* SrCoAlO6 (space group P-31c): HSE06 hybrid DFT magnetic moment 0.44 μB per atom
* anti-ThCr2Si2-type Gd2BiO2, +1% biaxial strain in the (001) plane: r2SCAN meta-GGA magnetic moment 2.80 μB per atom
* FePd6Ir (space group P4/mmm): r2SCAN meta-GGA (remark: doubtful) magnetic moment 0.39 μB per atom
* D03 triiron aluminide: r2SCAN meta-GGA magnetic moment 1.87 μB per atom; vs experiment: saturation moment per atom = 1.3 μB
* CrRu2Ni9 (space group P4/mmm): OFR2 magnetic moment 0.92 μB per atom
* ZrFeCo4 (space group F-43m), -3.6% biaxial strain in the (001) plane, other dimensions held: GAM magnetic moment 1.33 μB per atom
* Ca2RuPtO6 (space group C2/m): WC magnetic moment 0.19 μB per atom
* Co5CuAl4 (space group P4/mmm), at 10 GPa: PBEsol+SOC magnetic moment 0.00 μB per atom
* Na3PuO4 (space group Fmmm), +1.2% biaxial strain in the (001) plane: DFT (PBEsol) magnetic moment 0.38 μB per atom
* CuMn2Se4 (space group Fd-3m), spins up-up-down-down: WC magnetic moment 0.00 μB per atom
* NpAlGa (space group P6/mmm), +3.6% biaxial strain in the (0001) plane, other dimensions held: HISS magnetic moment 1.40 μB per atom
* CrRh2Pb (space group I4/mmm): DFT-LDA magnetic moment 0.00 μB per atom
* Mn2Ta2CSi2 (space group I4/mmm): HSE06 hybrid DFT magnetic moment 0.90 μB per atom
* ScBi3Ru2O9 (space group C2/m), at 20 GPa: HSE06 hybrid DFT magnetic moment 0.14 μB per atom
* Mn6NiBi2 (space group P-62m), -2% biaxial strain in the (10-10) plane: HSE03 magnetic moment 0.05 μB per atom
* Gd3TiO (space group P-4m2), on the lattice of Gd3ZrO: DFT (PBEsol) (remark: doubtful) magnetic moment 0.00 μB per atom
* MnZn (space group P4/mmm): MS-PBEl (remark: doubtful) magnetic moment 1.64 μB per atom
* Hf5CrN6 (space group C2/m): r2SCAN meta-GGA (remark: not the ground state; doubtful: the run may have ended in a false, metastable or unconverged electronic or spin state) magnetic moment 0.00 μB per atom
* Ru3Co2 (space group I4/mmm), +2.4% uniaxial strain along [001], other dimensions held: DFT (PBEsol) (remark: doubtful) magnetic moment 0.49 μB per atom
* Zn2MnPN4 (space group Amm2): r2SCAN meta-GGA magnetic moment 0.00 μB per atom
* Rb2MgMnF6 (space group P4/mmm), +1.5% biaxial strain in the (001) plane: LDA+U (remark: not the ground state) magnetic moment 0.50 μB per atom
* Mn13Fe3 (space group Amm2), +2.4% biaxial strain in the (100) plane, other dimensions held: r2SCAN meta-GGA magnetic moment 3.52 μB per atom
* Co2Fe5Pd (space group Imm2): HISS magnetic moment 2.45 μB per atom
* Co6Cu2AgAl6 (space group Fmmm): DFT (PBEsol) magnetic moment 0.46 μB per atom